DFT results

Calculations on tetragonal In3LiSb2Te2 in P-4m2, No. 115 with r2SCAN+SOC yield a V/N of 34 Å^3/atom.
With HSE06 hybrid DFT, we obtain for tetragonal scandium tantalate in I41md, No. 109 a calculated minimum vertical band gap of 5.123 eV.